* non-crystalline In–Ga–Zn oxide with [In]:[Ga]:[Zn] = 5:1:3, In atom (bonded to 5 O; 3.27 Å from the defect) at interstitial H (charge -1; as H on metal; nearest metals Zn at 1.7 Å, In at 1.7 Å, Zn at 2.5 Å, In at 3.1 Å and In at 3.3 Å): DFT-r2SCAN (remark: not checked against measurements; a learned potential made the glass; usually not the lowest form at this charge; without the cell's charged background, about 0.2 eV higher per unit of positive charge; with the core hole its sign may differ) initial-state In 1s binding-energy shift (relative to its element's mean in the defect-free film) -0.43 eV, initial-state In 1s binding-energy shift (relative to the same atom without the defect) -0.20 eV
* non-crystalline In–Ga–Zn oxide with [In]:[Ga]:[Zn] = 2:1:2, In atom (bonded to 5 O; 2.59 Å from the defect) at interstitial H (charge -1; as a hydroxyl; nearest metals In at 2.6 Å, Zn at 2.7 Å, In at 2.7 Å, In at 2.7 Å and In at 2.8 Å): DFT-r2SCAN (remark: not checked against measurements; a learned potential made the glass; it may ionize in a larger cell; metals trap two of the electrons, and in HSE06 such forms are almost never as stable as charge +1; includes a lasting rearrangement of the glass; without the cell's charged background, about 0.2 eV higher per unit of positive charge; with the core hole its sign may differ) initial-state In 1s binding-energy shift (relative to its element's mean in the defect-free film) 0.24 eV, initial-state In 1s binding-energy shift (relative to the same atom without the defect) -0.01 eV
* InGaZnO4 with an amorphous structure, In atom (bonded to 5 O and 1 H; to 6 O without the defect; 2.07 Å from the defect) at an O vacancy holding two H (charge +2; as one H on metal and a hydroxyl; the missing O was bonded to 2 In, 1 Ga and 1 Zn; nearest metals Ga at 2.0 Å, In at 2.2 Å, Zn at 2.5 Å, In at 2.5 Å and Zn at 3.2 Å): DFT-r2SCAN (remark: not checked against measurements; a learned potential made the glass; without the cell's charged background, about 0.2 eV higher per unit of positive charge; with the core hole its sign may differ) initial-state In 1s binding-energy shift (relative to its element's mean in the defect-free film) 0.27 eV, initial-state In 1s binding-energy shift (relative to the same atom without the defect) 0.35 eV
* non-crystalline In–Ga–Zn oxide with [In]:[Ga]:[Zn] = 4:2:3, In atom (bonded to 6 O; 3.33 Å from the defect) at an O vacancy holding one H (charge +1; as H on metal; the missing O was bonded to 2 In and 2 Ga; nearest metals Ga at 1.8 Å, Ga at 2.1 Å, In at 2.5 Å, In at 2.5 Å and Zn at 3.2 Å): DFT-r2SCAN (remark: not checked against measurements; a learned potential made the glass; without the cell's charged background, about 0.2 eV higher per unit of positive charge; with the core hole its sign may differ) initial-state In 1s binding-energy shift (relative to its element's mean in the defect-free film) 0.42 eV, initial-state In 1s binding-energy shift (relative to the same atom without the defect) 0.40 eV
* amorphous In-Ga-Zn oxide (In:Ga:Zn = 2:1:1), In atom (bonded to 5 O; 3.88 Å from the defect) at an O vacancy (charge 0; the missing O was bonded to 3 In and 1 Ga; nearest metals In at 1.5 Å, In at 1.9 Å, Ga at 2.4 Å, In at 2.8 Å and Zn at 3.2 Å): DFT-r2SCAN (remark: not checked against measurements; a learned potential made the glass; includes a lasting rearrangement of the glass; with the core hole its sign may differ) initial-state In 1s binding-energy shift (relative to its element's mean in the defect-free film) 0.46 eV, initial-state In 1s binding-energy shift (relative to the same atom without the defect) 0.33 eV
* non-crystalline In–Ga–Zn oxide with [In]:[Ga]:[Zn] = 2:2:1, In atom (bonded to 5 O; to 4 O without the defect; 3.43 Å from the defect) at interstitial H (charge +1; as a hydroxyl; nearest metals Zn at 2.4 Å, Zn at 2.4 Å, In at 2.7 Å, In at 3.4 Å and Ga at 3.5 Å): DFT-r2SCAN (remark: not checked against measurements; a learned potential made the glass; without the cell's charged background, about 0.2 eV higher per unit of positive charge; with the core hole its sign may differ) initial-state In 1s binding-energy shift (relative to its element's mean in the defect-free film) 0.04 eV, initial-state In 1s binding-energy shift (relative to the same atom without the defect) 0.02 eV
* non-crystalline In–Ga–Zn oxide with [In]:[Ga]:[Zn] = 3:1:2, In atom (bonded to 5 O; 3.99 Å from the defect) at interstitial H (charge -1; as a hydroxyl; nearest metals In at 2.7 Å, In at 2.8 Å, In at 2.8 Å, Ga at 2.9 Å and Zn at 3.3 Å): DFT-r2SCAN (remark: not checked against measurements; a learned potential made the glass; it may ionize in a larger cell; metals trap two of the electrons, and in HSE06 such forms are almost never as stable as charge +1; without the cell's charged background, about 0.2 eV higher per unit of positive charge; with the core hole its sign may differ) initial-state In 1s binding-energy shift (relative to its element's mean in the defect-free film) -0.41 eV, initial-state In 1s binding-energy shift (relative to the same atom without the defect) -0.18 eV
* amorphous In-Zn oxide (In:Zn = 1:1), In atom (neighbours O at 2.11, 2.16, 2.18, 2.30, 2.45 and 2.47 Å; nearest metal Zn at 2.95 Å), defect-free, quenched sample 3: DFT-r2SCAN (remark: not checked against measurements; a learned potential made the glass) initial-state In 1s binding-energy shift (relative to its element's mean in the defect-free film) 0.68 eV
* In2O3 with an amorphous structure, In atom (neighbours O at 2.05, 2.13, 2.16, 2.17 and 2.37 Å; H at 1.93 Å; nearest metal In at 3.03 Å; 1.93 Å from the defect) at interstitial H (charge -1; as H on metal; nearest metals In at 1.9 Å, In at 2.0 Å, In at 2.9 Å, In at 3.0 Å and In at 3.2 Å): DFT-r2SCAN (remark: not checked against measurements; a learned potential made the glass; usually not the lowest form at this charge; without the cell's charged background, about 0.2 eV higher per unit of positive charge; with the core hole its sign may differ) initial-state In 1s binding-energy shift (relative to its element's mean in the defect-free film) -0.43 eV, initial-state In 1s binding-energy shift (relative to the same atom without the defect) -0.13 eV
* amorphous In-Ga oxide (In:Ga = 1:2), In atom (bonded to 5 O; 3.79 Å from the defect) at interstitial H (charge +1; as a hydroxyl; nearest metals Ga at 2.4 Å, In at 2.5 Å, Ga at 2.6 Å, In at 2.7 Å and Ga at 2.8 Å): DFT-r2SCAN (remark: not checked against measurements; a learned potential made the glass; without the cell's charged background, about 0.2 eV higher per unit of positive charge; with the core hole its sign may differ) initial-state In 1s binding-energy shift (relative to its element's mean in the defect-free film) 0.54 eV, initial-state In 1s binding-energy shift (relative to the same atom without the defect) 0.10 eV
* amorphous In-Zn oxide (In:Zn = 1:5), In atom (bonded to 4 O and 1 H; to 5 O without the defect; 1.94 Å from the defect) at an O vacancy holding two H (charge 0; as two H on metals; the missing O was bonded to 1 In and 3 Zn; nearest metals Zn at 2.0 Å, Zn at 2.1 Å, In at 2.4 Å, Zn at 2.6 Å and Zn at 2.6 Å): DFT-r2SCAN (remark: not checked against measurements; a learned potential made the glass; with the core hole its sign may differ) initial-state In 1s binding-energy shift (relative to its element's mean in the defect-free film) 0.28 eV, initial-state In 1s binding-energy shift (relative to the same atom without the defect) 0.15 eV
* amorphous In-Ga-Zn oxide (In:Ga:Zn = 2:3:1), In atom (bonded to 5 O; 3.99 Å from the defect) at an O vacancy holding one H (charge +1; as H on metal; the missing O was bonded to 1 In and 2 Ga; nearest metals Ga at 1.7 Å, In at 2.0 Å, Ga at 2.8 Å, Ga at 2.9 Å and Ga at 3.3 Å): DFT-r2SCAN (remark: not checked against measurements; a learned potential made the glass; without the cell's charged background, about 0.2 eV higher per unit of positive charge; with the core hole its sign may differ) initial-state In 1s binding-energy shift (relative to its element's mean in the defect-free film) 0.38 eV, initial-state In 1s binding-energy shift (relative to the same atom without the defect) -0.09 eV
* non-crystalline In–Ga–Zn oxide with [In]:[Ga]:[Zn] = 10:1:1, In atom (bonded to 5 O; to 6 O without the defect; 2.64 Å from the defect) at an O vacancy (charge 0; the missing O was bonded to 3 In; nearest metals In at 1.5 Å, In at 1.9 Å, In at 2.6 Å, In at 3.0 Å and In at 3.5 Å): DFT-r2SCAN (remark: not checked against measurements; a learned potential made the glass; with the core hole its sign may differ) initial-state In 1s binding-energy shift (relative to its element's mean in the defect-free film) 0.16 eV, initial-state In 1s binding-energy shift (relative to the same atom without the defect) 0.27 eV
* amorphous oxide of In and Ga in the atomic ratio 3:1, In atom (bonded to 6 O; 3.88 Å from the defect) at interstitial H (charge -1; as a hydroxyl; nearest metals In at 2.6 Å, In at 2.6 Å, In at 2.6 Å, In at 2.8 Å and In at 3.1 Å): DFT-r2SCAN (remark: not checked against measurements; a learned potential made the glass; it may ionize in a larger cell; metals trap two of the electrons, and in HSE06 such forms are almost never as stable as charge +1; includes a lasting rearrangement of the glass; without the cell's charged background, about 0.2 eV higher per unit of positive charge; with the core hole its sign may differ) initial-state In 1s binding-energy shift (relative to its element's mean in the defect-free film) -0.30 eV, initial-state In 1s binding-energy shift (relative to the same atom without the defect) -0.47 eV
* amorphous oxide of In and Zn in the atomic ratio 5:1, In atom (bonded to 4 O; 3.02 Å from the defect) at an O vacancy (charge +2; the missing O was bonded to 3 In and 1 Zn; nearest metals Zn at 2.5 Å, In at 2.6 Å, In at 2.7 Å, In at 2.7 Å and In at 3.0 Å): DFT-r2SCAN (remark: not checked against measurements; a learned potential made the glass; without the cell's charged background, about 0.2 eV higher per unit of positive charge; with the core hole its sign may differ) initial-state In 1s binding-energy shift (relative to its element's mean in the defect-free film) 0.49 eV, initial-state In 1s binding-energy shift (relative to the same atom without the defect) 0.34 eV
* non-crystalline In–Ga–Zn oxide with [In]:[Ga]:[Zn] = 1:1:2, In atom (bonded to 5 O; 3.95 Å from the defect) at interstitial H (charge -1; as a hydroxyl; nearest metals Zn at 2.3 Å, Zn at 2.4 Å, In at 2.5 Å, Ga at 2.6 Å and Ga at 2.8 Å): DFT-r2SCAN (remark: not checked against measurements; a learned potential made the glass; it may ionize in a larger cell; metals trap two of the electrons, and in HSE06 such forms are almost never as stable as charge +1; without the cell's charged background, about 0.2 eV higher per unit of positive charge; with the core hole its sign may differ) initial-state In 1s binding-energy shift (relative to its element's mean in the defect-free film) 0.13 eV, initial-state In 1s binding-energy shift (relative to the same atom without the defect) 0.02 eV